## ordered Ga0.25Al0.75P (P-43m), Zr atom occupying a Ga lattice site, alloy with ordered site occupancies
r²SCAN with HSE06 band edges + a polaron self-interaction correction results
remark: such peaks were too low in GaN; this method missed its lab check on levels
emission peak if radiative (hole capture at charge 0): 1.51 eV

## gallium phosphide, Ir atom occupying a Ga lattice site
r²SCAN with HSE06 band edges results
remark: such peaks were too low in GaN
emission peak if radiative (hole capture at charge -1): 1.21 eV

## hafnon (hafnium silicate), Er atom occupying a Hf lattice site
r²SCAN with HSE06 band edges + a polaron self-interaction correction results
remark: such peaks were too low in GaN; this method missed its lab check on levels
emission peak if radiative (electron capture at charge 0): 5.29 eV

## 3R-indium monoselenide, interstitial Pd
r²SCAN+rVV10 with HSE06 band edges results
remark: a lower state may be missing; such peaks were too low in GaN
emission peak if radiative (electron capture at charge +1): 0.91 eV

## MgZn3Se4 (P-43m), interstitial Pd, an ordered alloy
r²SCAN with HSE06 band edges results
remark: a lower state may be missing; such peaks were too low in GaN
emission peak if radiative (electron capture at charge +1): 1.20 eV

## ordered In0.25Al0.75P (P-43m), I atom occupying a P lattice site, alloy with ordered site occupancies
r²SCAN with HSE06 band edges results
remark: such peaks were too low in GaN
emission peak if radiative (hole capture at charge 0): 1.68 eV

## ordered PbZr0.5Ti0.5O3 (R3m), Se atom occupying an O lattice site, occupying the 9b position, with site-to-neighbor distances to 1 Ti and 1 Zr averaging 2.05 Å
r²SCAN with HSE06 band edges results
remark: a lower state may be missing; an unsure finite-size correction; such peaks were too low in GaN
emission peak if radiative (electron capture at charge +6): 1.89 eV

## ordered Mg0.5Zn0.5O (Pmc2_1), Ir atom occupying a Zn lattice site, alloy with ordered site occupancies
r²SCAN with HSE06 band edges results
remark: such peaks were too low in GaN
emission peak if radiative (electron capture at charge +2): 1.12 eV

## ordered Mg0.75Cd0.25Te (P-43m), Sn atom occupying a Te lattice site, alloy with ordered site occupancies
r²SCAN+rVV10 with HSE06 band edges results
remark: such peaks were too low in GaN
emission peak if radiative (electron capture at charge +2): 0.76 eV

## Al7BN8 (Cm), interstitial As, alloy with ordered site occupancies
r²SCAN with HSE06 band edges results
remark: a lower state may be missing; an unsure finite-size correction; such peaks were too low in GaN
emission peak if radiative (electron capture at charge +3): 1.25 eV

## GeAsSe (Pnna), interstitial Pd
r²SCAN+rVV10 with HSE06 band edges results
remark: a lower state may be missing; such peaks were too low in GaN
emission peak if radiative (electron capture at charge +1): 1.24 eV

## cristobalite-like germanium diselenide (I-42d), Bi atom occupying a Se lattice site
r²SCAN+rVV10 with HSE06 band edges results
remark: such peaks were too low in GaN; this method missed its lab check on levels
emission peak if radiative (hole capture at charge -1): 1.14 eV

## α-gallium oxide (R-3c), interstitial Ag
r²SCAN with HSE06 band edges results
remark: a lower state may be missing; such peaks were too low in GaN
emission peak if radiative (electron capture at charge +2): 1.59 eV

## ordered Ga0.75Al0.25P (P-43m), Hf atom occupying a Ga lattice site, alloy with ordered site occupancies
r²SCAN with HSE06 band edges + a polaron self-interaction correction results
remark: such peaks were too low in GaN; this method missed its lab check on levels
emission peak if radiative (hole capture at charge 0): 1.46 eV

## ordered Ga0.875Al0.125As (F-43m), Ba atom occupying a Ga lattice site, ordered alloy, 24g site, 4 As neighbours at a mean 2.46 Å
r²SCAN with HSE06 band edges results
remark: such peaks were too low in GaN; this method missed its lab check on levels
emission peak if radiative (electron capture at charge 0): 0.44 eV

## ordered ZnSe0.25S0.75 (P-43m), Nb atom occupying a Zn lattice site, alloy with ordered site occupancies
r²SCAN with HSE06 band edges results
remark: such peaks were too low in GaN
emission peak if radiative (electron capture at charge +2): 1.98 eV

## zinc-blende ZnS (F-43m), Ba atom occupying a Zn lattice site
r²SCAN with HSE06 band edges results
remark: such peaks were too low in GaN
emission peak if radiative (electron capture at charge +1): 2.55 eV

## ordered In0.25Al0.75As (P-43m), W atom occupying an In lattice site, alloy with ordered site occupancies
r²SCAN with HSE06 band edges results
remark: such peaks were too low in GaN
emission peak if radiative (hole capture at charge 0): 1.20 eV

## rhombohedral lanthanum aluminate, interstitial N
r²SCAN with HSE06 band edges results
remark: a lower state may be missing; such peaks were too low in GaN
emission peak if radiative (electron capture at charge 0): 1.51 eV

## ordered AlSb0.125As0.875 (F-43m), interstitial C, alloy with ordered site occupancies
r²SCAN with HSE06 band edges results
remark: a lower state may be missing; such peaks were too low in GaN
emission peak if radiative (electron capture at charge +1): 0.92 eV

## 2H-molybdenum ditelluride (P6_3/mmc), Ag atom occupying a Mo lattice site
r²SCAN+rVV10 with HSE06 band edges results
remark: such peaks were too low in GaN
emission peak if radiative (hole capture at charge -1): 0.64 eV

## ordered In0.5Al0.5P (P-4m2), interstitial Pt
r²SCAN with HSE06 band edges results
remark: a lower state may be missing; such peaks were too low in GaN
emission peak if radiative (electron capture at charge +1): 1.36 eV